Compound & Case & Theory & Remark & Lower bound of log10 of the oxidized-Ru-to-SiO2 uptake-rate ratio at 250 °C & Lower bound of log10 of the oxidized-Ru-to-SiO2 uptake-rate ratio at 350 °C & Upper limit of log10 of the uptake rate on oxidized Ru over that on SiO2 at 250 °C & Upper limit of log10 of the uptake rate on oxidized Ru over that on SiO2 at 350 °C \\
\hline
disordered RuO2 layer on Ru(0001), with 3.8 OH per nm² (a model of ruthenium's native oxide) versus amorphous SiO2 with 4.1 OH per nm² & initial uptake of tricarbonyl(trimethylenemethane)ruthenium after the inhibitor aniline (100 Pa; a layer with a one-molecule gap in each cell wherever it stays), precursor at 10 Pa & transition-state theory on r2SCAN+rVV10 (no better than guessing on published processes) & this method missed its lab check on sticking probabilities; first steps on ideal surfaces, not a film's selectivity; one patch of a glass that a learned potential made; the limits are for a further step that takes 1 s or no time; the reference surface relaxed to a lower form; the slab has a lower form; this approach missed its lab check on selectivity; uptake on oxidised Ru is rough & -3.7 & -3.0 & -2.2 & 0.3 \\